First-principles data

ωB97M-V//ωB97X-D3(BJ) predicts that BCl2(PH3)⁻ formation by electron attachment to gas-phase BCl3(PH3) with loss of a neutral chlorine atom (remark: not checked against measurements) has a thermodynamic threshold energy at 0 K of 3.52 eV.
CCSD(T)//ωB97X-D3(BJ) gives the process HNO(g) + e⁻ → NO(g) + H⁺(g) + 2e⁻ (remark: not checked against measurements) a thermodynamic threshold energy at 0 K of 15.60 eV.
CCSD(T)//ωB97X-D3(BJ) predicts that the gas-phase ion-pair formation e⁻ + Zr(NMe2) → Zr⁺ + NMe2⁻ + e⁻ (remark: not checked against measurements; a ground state's spin is unsure; an atom's spin-orbit lowering may be too small) has a thermodynamic threshold energy at 0 K of 9.74 eV.
CCSD(T)//ωB97X-D3(BJ) predicts that the gas-phase dissociative ionization e⁻ + GeCl(OH)2 → GeCl(OH)⁺ + OH + 2 e⁻ (remark: not checked against measurements) has a thermodynamic threshold energy at 0 K of 12.14 eV.
PBE0-D3(BJ)//ωB97X-D3(BJ) predicts that the formation of the TaO⁺/OH⁻ ion pair in electron collisions with free TaO(OH) molecules (remark: not checked against measurements) has a thermodynamic threshold energy at 0 K of 11.26 eV.
r²SCAN-D4//ωB97X-D3(BJ) gives the gas-phase dissociative electron attachment e⁻ + HfCpH → HfH⁻ + Cp (remark: not checked against measurements; a ground state's spin is unsure; a structure keeps a stray imaginary mode) a thermodynamic threshold energy at 0 K of 4.04 eV.
r²SCAN-D4//ωB97X-D3(BJ) gives the gas-phase dissociative ionization e⁻ + GeOI2 → GeI2⁺ + O + 2 e⁻ (remark: not checked against measurements) a thermodynamic threshold energy at 0 K of 12.49 eV.
ωB97M-V//ωB97X-D3(BJ) gives the gas-phase dissociative electron attachment e⁻ + TiCl3(acac) → TiCl2(acac) + Cl⁻ (acac: acetylacetonato) (remark: not checked against measurements) a thermodynamic threshold energy at 0 K of -0.72 eV.
B2GP-PLYP-D3(BJ)//ωB97X-D3(BJ) gives the gas-phase dissociative ionization e⁻ + GeMe2F2 → GeMeF2 + CH3⁺ + 2 e⁻ (remark: not checked against measurements) a thermodynamic threshold energy at 0 K of 13.25 eV.
ωB97M-V//ωB97X-D3(BJ) predicts that the gas-phase ion-pair formation e⁻ + SeMe(vinyl) → SeMe⁻ + C2H3⁺ + e⁻ (remark: not checked against measurements) has a thermodynamic threshold energy at 0 K of 9.88 eV.
CCSD(T)//ωB97X-D3(BJ) predicts that the H⁺ + CF3CHCCF3 + 2e⁻ channel in electron ionization of gaseous CF3CH=CHCF3 (parent molecule: (E)-1,1,1,4,4,4-hexafluoro-2-butene) has a thermodynamic threshold energy at 0 K of 18.52 eV.
CCSD(T)//ωB97X-D3(BJ) predicts that the gas-phase dissociative electron attachment e⁻ + VO(OiPr) → VO⁻ + OiPr (remark: not checked against measurements; some of this molecule's thresholds have a large triples correction; spin-contaminated) has a thermodynamic threshold energy at 0 K of 3.01 eV.